Simulation summary

orthorhombic HfK<sub>2</sub>F<sub>6</sub> in No. 63 by hybrid DFT (HSE06) → theoretical E<sub>gap</sub> 9.2 eV
hexagonal PbPdLa in No. 189 by DFT-PBE → average volume per atom 25 Å³/atom